{"formula": "diffusion of carbon in bulk tungsten", "xc": "PBEsol", "remark": "the same calculation in r2SCAN missed its lab check", "substitutional C energy relative to the most stable C site there [eV]": 1.28, "energy difference between interstitial C and the most stable state of C there [eV]": 0.00}